Calculated properties

Within PBEsol on HSE06 geometries, the Cl–Ti complex (ClC–TiSi) in 4H-silicon carbide (4H polytype, charge +1, spin 1, on the quasi-cubic site of C and the quasi-cubic site of Si, about Cs symmetry, nucleus: Si with 3 C at 1.83 to 1.84 Å and 2 Si at 2.61 to 2.62 Å, 4.14 Å from the atom with the most spin) (remark: the ground state is unsure; the isotropic part lacks core polarization) is found to have a ²⁹Si isotropic hyperfine coupling constant of -47.1 MHz and an anisotropic HF interaction constant b for ²⁹Si (defined by A∥ = a + 2b) of -22.1 MHz.